Simulation summary

reaction of [Ru(H2O)6]²⁺ with C3H3N2⁻ in water to give [Ru(C3H4N2)(OH)(H2O)4]⁺ and H2O, ligand, in any protonation state: imidazole / PBE0-D3(BJ)/SMD//B3LYP-D4 with no outer waters (remark: the same calculation in ωB97M-V/SMD missed its lab check; the method's mean absolute error on like measurements is 8.8 log units) / log₁₀ K_bind (25 °C) 19.7
gas-phase MoF6···Al(C2H5)3 adduct formed prior to ligand exchange to Mo(C2H5)F5 and Al(C2H5)2F, singlet spin state / r²SCAN-D4//ωB97X-D3(BJ) (remark: not checked against measurements) / H_rel (298 K, separated reactants as zero) -39.8 kJ/mol